1. LiC6 (space group P6/mmm, hexagonal): GFN1-xTB (tight binding) computed E_gap 0.00 eV; vs experimental value: band gap 0 eV (a metal, no gap)
2. zinc-blende SiGe (space group F-43m), at 2 GPa: GFN1-xTB (tight binding) V/N 22.6 A^3/atom
3. Fe2CoNi (space group P4/mmm, tetragonal), shear strain of +4.5% between the [001] and [100] directions: r2SCAN magnetic moment per atom 2.16 Bohr magnetons per atom
4. HfTiN2 (space group P4/mmm, tetragonal), (001) biaxial strain, ε = -1%: PET-OMAD-S (machine-learned potential) (remark: without LO-TO splitting) ω_max(Γ) 594 cm^-1
5. Pt3PdSi2 (space group Amm2, orthorhombic): LDA computed E_gap 0.00 eV
6. Ba2ScNbO6 (space group Pmm2, orthorhombic): PBEsol ΔEf -3.19 eV atom⁻¹
7. In3GaSe4, two-dimensional (2D) nanosheet, ε_biax = +4% in plane: PBEsol valence band maximum below the vacuum level 5.77 eV
8. Ga2PAs (space group P3m1, trigonal), using the Al2PAs cell parameters: PBE0@PBE computed smallest direct gap 2.221 eV; vs experimental value: GaP0.5As0.5 (alloy, F-43m): smallest direct gap 2.04 eV (polycrystal, 1e+17 carriers per cm³, 300 K, electroreflectance)